Simulation summary

[HSE06 on r²SCAN geometries] a-InZnO (In:Zn = 1:3), O atom (bonded to 2 In and 2 Zn; 3.18 Å from the defect) at interstitial H (charge -1; as a hydroxyl; nearest metals Zn at 2.3 Å, Zn at 2.4 Å, Zn at 2.5 Å, Zn at 2.5 Å and Zn at 2.5 Å) (remark: such values missed their lab check; a learned potential made the glass; it may ionize in a larger cell; metals trap two of the electrons, and in HSE06 such forms are almost never as stable as charge +1): nuclear quadrupole coupling constant C_Q of ¹⁷O = 2.10 MHz